First-principles data

- trigonal AgInP2Se6 (P-31c, #163), vacant silver site, Δμ at the growth limit of lowest defect ΔH_f: r2SCAN+rVV10 with HSE06 band edges (remark: further charges may be stable) formation energy at the VBM for charge state 0 0.15 eV, formation energy at the VBM for charge state -1 0.67 eV
- hexagonal scandium(III) selenite (Sc2(SeO3)3) (P63/m, #176), substitutional zirconium impurity at the scandium site: HSE06 hybrid DFT (+/-) CTL above the VBM 4.10 eV, (+/-) CTL below the CBM 1.61 eV
- zinc-blende SiGe (F-43m, #216), defect pair of a substitutional arsenic impurity at the silicon site and a vacant silicon site, ordered alloy: r2SCAN meta-GGA (remark: As_Si–v_Si(-2) can rearrange into a lower defect) binding energy for As(Si)[+] + Va(Si)[3-] → (As(Si)–Va(Si))[2-] (energy released on pairing) 1.03 eV
- Bi3GaS6 (Cmc21), Ga vacancy, in the growth that favours it most: r2SCAN+rVV10 with HSE06 band edges (remark: further charges may be stable) formation energy at the VBM for charge state -3 4.86 eV
- (10-11) trigonal SrAg2Te2 surface (P-3m1, #164), top layer Ag, then Te, from the bulk band edges: HSE06 hybrid DFT electron affinity 2.96 eV
- delafossite AgRhO2 (R-3m, #166), rhodium-on-silver antisite: r2SCAN with HSE06 band edges (remark: further charges may be stable) (0/-) CTL above the VBM 1.42 eV, (0/-) CTL below the CBM 0.69 eV
- monoclinic indium gallium zinc oxide (InGaZnO4) (P2/m, #10), defect pair of a gallium-on-zinc antisite and a substitutional magnesium impurity at the zinc site, ordered alloy: HSE06 hybrid DFT binding energy for Fermi energy at the valence band edge (energy released on pairing) 0.01 eV, binding energy for Fermi energy at mid-gap (energy released on pairing) 0.01 eV, binding energy for Fermi energy at the conduction band edge (energy released on pairing) 0.01 eV, binding energy for neutral defects (energy released on pairing) 0.01 eV
- C16H14FeN6S4 (P-1), (011) surface, ending in S over C, H, HS, H, N, C, C2H, H, N and C4H, from the bulk band edges: r2SCAN+rVV10 electron affinity 3.87 eV
- trigonal CdZnSe2 (P3m1, #156), substitutional lithium impurity at the cadmium site, Δμ at the growth limit of lowest defect ΔH_f: r2SCAN+rVV10 with HSE06 band edges defect formation energy with E_F halfway between the VBM and CBM 0.06 eV
- (001) orthorhombic Sr3Sn2O7 surface (Cmcm, #63), top layer half a plane of O, then Sr3Sn2O3, from the bulk band edges: HSE06 hybrid DFT ionization potential (IP) 7.43 eV
- pseudobrookite-type magnesium dititanate, vacant oxygen site, 8f site at (0, 0.05, 0.11), most favorable growth conditions for the defect: r2SCAN with HSE06 band edges (remark: further charges may be stable) defect formation energy with E_F halfway between the VBM and CBM -1.15 eV
- monoclinic lanthanum(III) molybdate (La2Mo3O12) (C2/c, #15), (010) surface, top layer 4 O, then 2 O: r2SCAN meta-GGA surface energy σ 0.49 J/m^2